DFT results

At the r²SCAN level, monoclinic Y₅Pt₂O₁₂ (C2/m) shows a stiffness matrix element C44 of 56.6 GPa, a stiffness matrix element C55 of 68.0 GPa, a stiffness matrix element C66 of 58.7 GPa, a stiffness matrix element C15 of 15.1 GPa, a stiffness matrix element C25 of -3.7 GPa and a stiffness matrix element C35 of -7.8 GPa.
According to r²SCAN, Sc2Cu2Zn (P4/mbm) has a computed energy band gap of 0.00 eV.